BNaO2 (space group #167) by PBEsol => net spin moment 0.00 μB per atom
cesium copper iodide CsCu3I4 (space group #3) by r²SCAN+rVV10 => net spin moment 0.00 μB per atom
potassium titanium oxide K2Ti2O5 (space group #15) by r²SCAN+U => net spin moment 0.00 μB per atom
manganese zirconium oxide MnZrO3 (space group #148) by r2SCAN => net spin moment 0.00 μB per atom
MgO10P2Ti2 (space group #14) by r2SCAN => net spin moment 0.00 μB per atom
Na-Ga compound NaGa4 (space group #139) by HSE06 => net spin moment 0.00 μB per atom
Gd2Ni3B6 (space group Cmmm) by r2SCAN => net spin moment 1.35 μB per atom
Eu-Pt-Cd compound Eu2Pt2Cd (space group #71) by r2SCAN => net spin moment 2.85 μB per atom
PtSSi (space group #29) by r²SCAN+rVV10 => net spin moment 0.00 μB per atom
silver gold iodide AgAuI2 (space group #111) by r²SCAN+rVV10 => net spin moment 0.00 μB per atom
LaCo3Ni2 (space group P6/mmm) by r2SCAN (remark: the magnetic order is undecided) => net spin moment 0.85 μB per atom
lithium chromium fluoride LiCr2F6 (space group #102) by r2SCAN => net spin moment 0.78 μB per atom
perovskite LaN2OTa (space group #74) by PBE => net spin moment 0.00 μB per atom
cubic antiperovskite Ca3GeO by PBE => net spin moment 0.00 μB per atom
thulium palladium germanide Tm2PdGe3 (space group #191) by r2SCAN (remark: 4f moments left out) => net spin moment 0.00 μB per atom
potassium oxide K2O (space group #166) by rev-vdW-DF2 => net spin moment 0.00 μB per atom